## Zr4CoNiP2 (Pm)
r²SCAN results
bulk modulus B$_{0}$: 155 GPa

## GaIrSc (Pnma)
r²SCAN results
bulk modulus B$_{0}$: 147 GPa

## Au$_{5}$Cr (Cmmm)
r²SCAN results
bulk modulus B$_{0}$: 144 GPa

## Au$_{2}$MgY$_{2}$ (P4/mbm)
r²SCAN results
bulk modulus B$_{0}$: 81 GPa

## Sc4GeTe2S (P2/m)
r²SCAN results
bulk modulus B$_{0}$: 77 GPa

## Sc$_{5}$P$_{4}$O (I4)
r²SCAN results
bulk modulus B$_{0}$: 95 GPa

## InZn$_{3}$Ag$_{4}$Ba$_{2}$ (P-4m2)
r²SCAN results
bulk modulus B$_{0}$: 51 GPa

## CaY2Te4 (P2/m)
r2SCAN+rVV10 results
bulk modulus B$_{0}$: 37 GPa

## Bi$_{6}$La$_{5}$Sr (C2/m)
r2SCAN+rVV10 results
bulk modulus B$_{0}$: 49 GPa

## C$_{12}$H$_{8}$INO$_{2}$ (Fdd2)
r2SCAN+rVV10 results
bulk modulus B$_{0}$: 16 GPa

## Sn$_{7}$La$_{3}$ (Cmmm)
r²SCAN results
bulk modulus B$_{0}$: 55 GPa

## Co$_{3}$Ti$_{2}$Ge (P6$_{3}$/mmc)
r²SCAN results
bulk modulus B$_{0}$: 191 GPa

## NiPtAs4 (P21/c)
r²SCAN results
bulk modulus B$_{0}$: 136 GPa

## KBi(SO4)Cl2 (P212121)
r²SCAN results
bulk modulus B$_{0}$: 23 GPa

## Al$_{5}$Pt$_{2}$Mg (Immm)
r²SCAN results
bulk modulus B$_{0}$: 99 GPa

## Fe$_{4}$Ti$_{3}$Si$_{4}$ (Immm)
r²SCAN results
bulk modulus B$_{0}$: 152 GPa